initially bare amorphous HfO2, then modified (O replaced by 2 Br: 2.5 per nm²), recoil ejection of HfBr from the surface, kick along the outward normal to the group HfBr as a whole with ligands that it shared with its neighbours, which has 3 Hf-O, 3 Hf-Br and 1 Br-Hf bonds to the surface and whose Hf lies 1.62 Å below the highest atom, 1.19 nm² cell at 0 K / r2SCAN meta-GGA (remark: a learned potential made the glass) / pre-kick mean Hf-O bond length to the surface: 1.99 Å / pre-kick mean Hf-Br bond length to the surface: 2.94 Å / initial length of the Br–Hf bond to the surface: 2.79 Å / r(Hf–Br) within the group, before the kick: 2.72 Å / net Bader (AIM) charge on the group in the pre-recoil state: 1.83 e / net Bader charge of the kicked hafnium atom prior to recoil: 2.45 e